First-principles data

1. a-InGaO (In:Ga = 1:1), O atom (bonded to 2 In and 1 Ga; 3.85 Å from the defect) at an O vacancy (charge +2; the missing O was bonded to 2 In and 2 Ga; nearest metals Ga at 2.0 Å, Ga at 2.1 Å, In at 2.4 Å, In at 2.5 Å and Ga at 3.2 Å): DFT (r2SCAN) (remark: such values missed their lab check; a learned potential made the glass) ¹⁷O quadrupolar coupling constant C_Q 4.85 MHz, η<sub>Q</sub> 0.59
2. transition state of the gas-phase ligand exchange MoCp2Cl2 + Si2H6 → MoHCp2Cl + SiH3SiH2Cl, reaction path with 2S+1 = 1: ωB97X-D3(BJ) length of the breaking Mo–Cl bond 3.17 angstrom, Mo-Cl Mayer bond order (breaking bond) 0.34, length of the breaking Si–H bond 1.49 angstrom, Si-H Mayer bond order (breaking bond) 0.78, length of the developing molybdenum–hydrogen bond 2.39 angstrom, Mayer bond order (MBO) of the Mo–H bond being formed 0.16